Formula & Symmetry & Case & Functional & Remark & Result \\
\hline
zirconium mononitride & Fm-3m, No. 225 & Ti on Zr's site at the coherent twin boundary through the cations on (111) & DFT-r2SCAN & not checked against measurements & segregation energy at the site closest to the fault plane (negative = bound) 0.317 eV; E_seg at the most stable site near the fault, negative for binding 0.050 eV; Δγ per 1% of sites (dilute random solution estimate) 4.0 mJ/m² \\
Ir_Ni defect 1.4 Å beneath the Al-terminated (100) surface of NiAl & - & - & r2SCAN+rVV10 on rescaled rev-vdW-DF2 geometries & the same calculation in rev-vdW-DF2 missed its lab check on pure metals & ΔE_seg (this site minus the equivalent site at 4.3 Å depth) -0.14 eV \\
C & Fd-3m & As on C's site at the intrinsic stacking fault on (111), charge 0, with its carrier, as in a heavily doped crystal & PBEsol on rescaled r2SCAN geometries (VASP) & not checked against measurements & segregation energy at the site closest to the fault plane (negative = bound) -0.275 eV \\
indium(III) phosphide & F-43m, No. 216 & interstitial Li at the coherent twin boundary on (111), rotation-type twin, total supercell charge +1 & HSE06 on r2SCAN geometries (VASP) & not checked against measurements; uncertain by about 0.005 eV from the potential step across the fault & minimum segregation energy over sites in the planar fault, for the side of the polar fault on which the defect has the lower energy, negative if bound to the fault 0.007 eV; minimum segregation energy over sites near the planar fault, for the side of the polar fault on which the defect has the lower energy, negative if bound to the fault -0.004 eV \\
scandium trialuminide & Pm-3m, No. 221 & Cu on Al's site at the coherent twin boundary on (111), twin and matrix are mirror images & RPBE on rescaled r2SCAN geometries (VASP) & not checked against measurements & segregation energy at the site closest to the fault plane (negative = bound) -0.093 eV \\
tantalum metal & Im-3m, No. 229 & Co on Ta's site at the coherent twin boundary on (112), laterally displaced from the ideal structure & PBEsol on r2SCAN geometries & not checked against measurements; this method finds another magnetic state & segregation energy at the site closest to the fault plane (negative = bound) 0.036 eV; E_seg at the most stable site near the fault, negative for binding 0.030 eV \\
Os & P63/mmc & Sc on Os's site at the I2 stacking fault on (0001) & DFT-r2SCAN & not checked against measurements & segregation energy at the site closest to the fault plane (negative = bound) -0.728 eV \\
one Si_N substitutional defect at 2.1 Å depth under the TiN(100) surface & - & - & rev-vdW-DF2 & this method missed its lab check on pure metals; reference state: run without spin, though it may be magnetic & ΔE_seg (this site minus the equivalent site at 4.3 Å depth) -0.29 eV \\
one titanium atom incorporated on the cobalt sublattice of CoSi₂ at 1.9 Å below the Co/Si-terminated (110) face & - & optimized geometry has Ti off its nominal site & BEEF-vdW on rescaled rev-vdW-DF2 geometries & the same calculation in rev-vdW-DF2 missed its lab check on pure metals; metastable, as the impurity lies lower away from the site; reference state: metastable, as the impurity lies lower away from the site & ΔE_seg (this site minus the equivalent site at 3.8 Å depth) -0.52 eV \\
aluminum nitride & F-43m, No. 216 & Si on N's site at the intrinsic stacking fault on (111), in the q = -1 charge state & PBEsol on rescaled r2SCAN geometries (VASP) & not checked against measurements; uncertain by about 0.02 eV from the potential step across the fault & dopant segregation energy at the site closest to the fault plane, taken from the side of the polar fault with the lower dopant energy, negative values meaning segregation is favored 0.514 eV; minimum segregation energy over sites near the planar fault, for the side of the polar fault on which the defect has the lower energy, negative if bound to the fault 0.098 eV \\
Pd_Si defect 0.4 Å beneath the Sc-terminated (010) surface of ScSi & - & cell axes ordered c < a < b & RPBE on rescaled rev-vdW-DF2 geometries & the same calculation in rev-vdW-DF2 missed its lab check on pure metals; reference state: run without spin, though it may be magnetic & ΔE_seg (this site minus the equivalent site at 5.4 Å depth) -0.19 eV \\
titanium & P6₃/mmc, No. 194 & Sc on Ti's site at the top of the slip by 1/3[-12-10] on (10-10) & PBEsol on r2SCAN geometries & not checked against measurements & segregation energy at the site closest to the fault plane (negative = bound) -0.142 eV \\
substitutional Pd on the Si site 3.1 Å below the Ni-terminated δ-Ni₂Si(100) surface & - & c > a > b cell setting & rev-vdW-DF2 & this method missed its lab check on pure metals; a whole plane shifted sideways, so it may depend on the slab's size & ΔE_seg (this site minus the equivalent site at 3.5 Å depth) 0.07 eV \\
Pt & Fm-3m & V on Pt's site at the top of the slip by 1/6[11-2] on (111) & PBEsol on r2SCAN geometries & not checked against measurements; the reference site may not be converged; this method finds another magnetic state & segregation energy at the site closest to the fault plane (negative = bound) 0.022 eV; E_seg at the most stable site near the fault, negative for binding -0.042 eV \\
gold & Fm-3m, No. 225 & W on Au's site at the coherent twin boundary on (111) & RPBE on r2SCAN geometries & not checked against measurements & segregation energy at the site closest to the fault plane (negative = bound) 0.076 eV; E_seg at the most stable site near the fault, negative for binding 0.035 eV \\
gallium antimonide & F-43m, No. 216 & O on Sb's site at the antiphase boundary on (110), in the q = +1 charge state & PBEsol on rescaled r2SCAN geometries (VASP) & not checked against measurements; the charge may not stay on the guest; may be too low, as whole planes slid & segregation energy at the site closest to the fault plane (negative = bound) -0.034 eV; E_seg at the most stable site near the fault, negative for binding -0.064 eV \\